| compound | space group | theory | result |
|---|---|---|---|
| Ba2SrCu2HgO6 | P4/mmm | r2SCAN+U | calculated smallest direct gap 1.67 eV; bandgap calculated with spin–orbit coupling (SOC) 0.85 eV |
| monoclinic intermetallic VNi6Al3 | P21/m, #11 | r2SCAN meta-GGA | number of 3d electrons per vanadium atom in filled states 3.9; band center ε_3d − E_F of occupied V states -2.27 eV; number of 3d electrons per nickel atom in filled states 8.9; band center ε_3d − E_F of occupied Ni states -2.34 eV; number of 3p electrons per aluminum atom in filled states 2.5; band center ε_3p − E_F of occupied Al states -4.55 eV |